First-principles data

crystal & symmetry & functional & formation enthalpy [eV atom⁻¹] \\
\hline
Hf2 K1 O6 Sc1 & #38 & PBEsol & -3.22 \\